[HSE06] Ga6Se5S, freestanding sheet (remark: doubtful): EA = 3.38 eV
[r²SCAN] copper nickel aluminum telluride (Cu2NiAlTe4) [#121]: density of states within about 0.4 eV of the Fermi energy = 0.674 states/eV per atom, alloy formation enthalpy from the I-42m parent compounds Cu3AlTe4 and Ni3AlTe4 = 6.791 meV/atom
[r²SCAN] layered perovskite K2SrTa2O7, neutral oxygen vacancy (site 3 of 3), 24 atoms/cell: mean outward displacement of first-shell atoms from the defect site = -0.013 Å, largest host-atom relaxation distance = 0.168 Å
[r²SCAN] barium titanium iron oxide (Ba2TiFeO6) [#225], neutral iron vacancy, 40 atoms/cell (remark: doubtful): degree of spin polarisation around EF = 47.60 %, cell spin magnetic moment = 8 μ_B
[LDA] intermetallic Ag3Pd3Cd2 [#69]: density of states within about 0.4 eV of the Fermi energy = 0.256 states/eV per atom
[r²SCAN] Sm2Ti2O5S2 [#139], (101) slab, slab thickness = 3.7 Å: net magnetization = 0.91 μB per atom
[PBEsol] samarium platinum silicide (SmPtSi) [#109], (100) slab, slab thickness = 4.2 Å: workfunction = 3.04 eV
[v2-sregTM] potassium palladium arsenide (K4PdAs2) [#166], (11-20) slab, slab thickness = 8.3 Å: theoretical bandgap energy = 0.00 eV
[LDA] barium arsenide (Ba5As2) [#2], neutral barium vacancy (3-fold site), 28-atom cell, As-rich growth conditions (remark: doubtful: it includes the strain energy of another functional's geometry): E_f = 0.59 eV
[EAM (force field)] intermetallic TaCu2Co3Al3 [#38] (remark: doubtful: it relaxed to a cell whose proportions differ from the given one's by over 8%): Hill-averaged shear modulus GH = 13.61 GPa, Hill Young's modulus EH = 39.00 GPa, highest zone-center phonon frequency of the computed cell = 307.8 cm^-1, Poisson's ratio νH in the Hill approximation = 0.432, longitudinal sound speed in the polycrystalline material = 3.905 km s⁻¹, aggregate shear-wave velocity VS = 1.348 km s⁻¹
[HSE06] Sr2IrAuC [P4/mmm], K substituting for Sr, 1 in 12: substitution energy E_sub = 1.69 eV
[r²SCAN] cobalt monogermanide (CoGe) [#62], (100) slab, slab thickness = 13.4 Å (remark: doubtful: the reference from which the result counts may be unsound): specific surface energy = 1.81 J/m2
[r2SCAN+rVV10] SrNi2Si2N [#139], neutral antisite silicon on the nickel sublattice, 30 atoms/cell: density of states within about 0.4 eV of the Fermi energy = 0.328 states/eV per atom
[PBEsol] Pr2Pt2In [P4/mbm], (100) surface, 3.9 Å film: mean nearest-neighbour distance = 2.647 Å, film thickness measured between the outermost atomic centers = 3.195 Å, shortest interatomic contact = 2.560 Å
[r²SCAN] intermetallic CaPt2Ga2 [#129], (100) slab, slab thickness = 6.1 Å: specific surface energy = 1.13 J/m2
[MACE-MPA-0 (machine-learned potential)] SnSiGe2 [#164]: V/N = 25.4 A^3/atom
[PET-OMat-S (machine-learned potential)] Mn5Fe2 [C2/c] (remark: without LO-TO splitting): maximum zone-center phonon frequency (no LO-TO splitting) = 289 cm^-1
[PBEsol] hafnium nitride (Hf3N) [#182]: density of states within about 0.4 eV of the Fermi energy = 0.546 states/eV per atom
[MACE-MPA-0 (machine-learned potential)] magnesium platinum oxide (MgPtO3) [#161]: C44 = 89.11 GPa, Poisson's ratio νH in the Hill approximation = 0.318, longitudinal sound speed in the polycrystalline material = 5.761 km s⁻¹, aggregate shear-wave velocity VS = 2.974 km s⁻¹, elastic Debye temperature θD = 448.2 K
[LDA] intermetallic VMoMn4 [#216], neutral molybdenum vacancy, 24 atoms/cell: density of states within about 0.4 eV of the Fermi energy = 1.392 states/eV per atom
[r²SCAN] intermetallic Ag5Sn [#65], (010) slab, slab thickness = 6.0 Å: mean nearest-neighbour distance = 2.902 Å, film thickness measured between the outermost atomic centers = 3.933 Å, shortest interatomic contact = 2.902 Å
[PBEsol] Cd5S2SeTe2 [Cm], neutral S vacancy (site 1 of 2), 30-atom cell, from the pure elements: E_f = 2.73 eV
[AM05] Sc3Al3N2O6 [#12], substitutional tin on the scandium site (4-fold site), 1 of 6 replaced (remark: doubtful): cell spin magnetic moment = 0.120 μ_B, highest spin magnetic moment among all atomic sites = 0.032 μ_B
[HSE06] intermetallic AuCu5 [#189], neutral copper vacancy (next to 2 Au and 10 Cu), 36-atom cell, Cu-rich growth conditions (remark: doubtful: it includes the strain energy of another functional's geometry): E_f = 0.77 eV